First-principles data

crystal; case; theory; min. d(C–Ru), adsorbate C to surface Ru [Å]
CO adsorbed on bare Ru(0001); coverage 0.99 per nm², intact; RPBE; 1.89